Simulation summary

* NbIr₈ (I4/mmm): MACE-MPA-0 (machine-learned potential) elastic constant C44 220.2 GPa, νH 0.281, longitudinal acoustic velocity (polycrystalline average) 5.602 km s⁻¹, aggregate shear-wave velocity VS 3.094 km s⁻¹, Debye characteristic temperature from elastic data 417.8 K
* CaLa₄Ag₅ (P4/mmm): PET-MAD-S 1.6 (machine-learned potential) elastic constant C44 15.98 GPa, νH 0.398
* Na₂HfI₆ (R-3): PET-OMat-S+D3(BJ) (machine-learned potential) elastic constant C44 6.80 GPa, νH 0.257
* LiLuTe2 (P-3m1): PET-MAD-S 1.6 (machine-learned potential) elastic constant C44 20.40 GPa, νH 0.202, longitudinal acoustic velocity (polycrystalline average) 3.233 km s⁻¹, aggregate shear-wave velocity VS 1.975 km s⁻¹, Debye characteristic temperature from elastic data 215.4 K